Calculated properties

1. dimolybdenum carbide in #60, Co on the Mo site (Co_Mo): PBEsol on r2SCAN geometries (remark: not checked against measurements) solution energy (against bulk Co and bulk Mo) 1.14 eV